First-principles data

B2GP-PLYP-D3(BJ)//ωB97X-D3(BJ) predicts that gaseous ZrF2(OH) (name: difluoro(hydroxo)zirconium) (remark: not checked against measurements) has a vertical ionization energy of 7.59 eV, an IP_ad of 7.35 eV, a vertical EA of 0.67 eV, an electron affinity E(optimized neutral) − E(optimized anion) of 0.75 eV and a negative-ion vertical detachment energy of 1.04 eV.

PBE0-D3(BJ)//ωB97X-D3(BJ) predicts that gaseous H2O (name: water) has a vertical ionization energy of 12.58 eV.

B2GP-PLYP-D3(BJ)//ωB97X-D3(BJ) gives gaseous BMe2(NH2) (name: aminodimethylborane) a vertical ionization energy of 10.49 eV.

B2GP-PLYP-D3(BJ)//ωB97X-D3(BJ) gives gaseous TeO3 (name: tellurium trioxide) (remark: not checked against measurements) a vertical ionization energy of 12.48 eV, an IP_ad of 12.03 eV, a vertical EA of 2.39 eV and a negative-ion vertical detachment energy of 5.07 eV.

B2GP-PLYP-D3(BJ)//ωB97X-D3(BJ) gives gaseous SiHF2 (name: difluorosilyl radical) (remark: not checked against measurements) a vertical ionization energy of 9.67 eV, a vertical EA of 0.97 eV and a negative-ion vertical detachment energy of 2.20 eV.

ωB97M-V//ωB97X-D3(BJ) gives gaseous StBu (name: tert-butanethiyl radical) (remark: not checked against measurements) a vertical ionization energy of 8.82 eV, an adiabatic ionisation potential (AIP) for forming the rearranged cation of 6.30 eV, a vertical EA of 1.96 eV and a negative-ion vertical detachment energy of 2.08 eV.

B2GP-PLYP-D3(BJ)//ωB97X-D3(BJ) predicts that gaseous ZrCl3(NC4H8) (name: trichloro(pyrrolidino)zirconium) (remark: not checked against measurements) has a vertical ionization energy of 9.12 eV, an IP_ad of 8.30 eV, a vertical EA of 0.30 eV, an electron affinity E(optimized neutral) − E(optimized anion) of 0.90 eV and a negative-ion vertical detachment energy of 1.49 eV.

CCSD(T)//ωB97X-D3(BJ) predicts that gaseous AsHBr (name: bromohydridoarsenic) (remark: not checked against measurements) has a vertical ionization energy of 8.77 eV, an IP_ad of 8.72 eV, a vertical EA of 1.48 eV, an electron affinity E(optimized neutral) − E(optimized anion) of 1.64 eV and a negative-ion vertical detachment energy of 1.69 eV.

ωB97M-V//ωB97X-D3(BJ) predicts that gaseous SnH3Et (name: ethyltrihydridotin) (remark: not checked against measurements) has a vertical ionization energy of 9.96 eV and an ionization energy (adiabatic, cation in loosely held pieces) of 8.54 eV.

r2SCAN-D4//ωB97X-D3(BJ) predicts that gaseous As(CF3)2 (name: bis(trifluoromethyl)arsenic) (remark: not checked against measurements) has a vertical ionization energy of 10.24 eV, an adiabatic ionisation potential (AIP) for forming the rearranged cation of 8.92 eV, a vertical EA of 2.21 eV, an electron affinity E(optimized neutral) − E(optimized anion) of 2.47 eV and a negative-ion vertical detachment energy of 2.64 eV.

r2SCAN-D4//ωB97X-D3(BJ) gives gaseous CuCp (name: (cyclopentadienyl)copper) (remark: not checked against measurements) a vertical ionization energy of 7.44 eV, an IP_ad of 7.34 eV and a vertical EA of 1.00 eV.

CCSD(T)//ωB97X-D3(BJ) gives gaseous GaCl(NH3) (name: amminechlorogallium) (remark: not checked against measurements) a vertical ionization energy of 8.87 eV and an IP_ad of 8.14 eV.

PBE0-D3(BJ)//ωB97X-D3(BJ) gives gaseous IrCl2Br (name: bromodichloroiridium) (remark: not checked against measurements) a vertical ionization energy of 9.43 eV and a vertical EA of 3.08 eV.

r2SCAN-D4//ωB97X-D3(BJ) gives gaseous TaCl4(NHMe) (name: tetrachloro(methylamido)tantalum) (remark: not checked against measurements) a vertical ionization energy of 9.65 eV, an IP_ad of 8.65 eV, a vertical EA of 1.71 eV, an electron affinity E(optimized neutral) − E(optimized anion) of 1.95 eV and a negative-ion vertical detachment energy of 2.22 eV.

CCSD(T)//ωB97X-D3(BJ) predicts that gaseous ZrCl3Br (name: bromotrichlorozirconium) has a vertical ionization energy of 11.31 eV.

CCSD(T)//ωB97X-D3(BJ) predicts that gaseous SiCl(OH) (name: chloro(hydroxo)silicon) (remark: not checked against measurements) has a vertical ionization energy of 10.15 eV, an IP_ad of 9.44 eV, a vertical EA of 0.13 eV, an electron affinity E(optimized neutral) − E(optimized anion) of 0.41 eV and a negative-ion vertical detachment energy of 0.68 eV.